Simulation summary

Cu2Hg0.75Co0.25GeS4 in I-42m, no. 121, random alloy; r²SCAN; ΔE_mix: 3.4 meV per atom; ΔH_mix/[x(1 − x)]: 0.146 eV per shared site; net spin magnetic moment per atom: 0.00 μB/atom
trigonal NbFe2Sr3O9 in P-3m1, no. 164; r²SCAN; TCW: 234 K
rhombohedral PuCe3Rb4Te8 in R-3m, no. 166; r2SCAN+rVV10; avg. Bader charge (Rb): 0.78 e; avg. Bader charge (Ce): 1.72 e; avg. Bader charge (Pu): 1.64 e; avg. Bader charge (Te): -1.24 e
orthorhombic Al2Cs2As2O7 in Imm2, no. 44; r²SCAN; electron effective mass including polaronic renormalisation: 3.8 m_0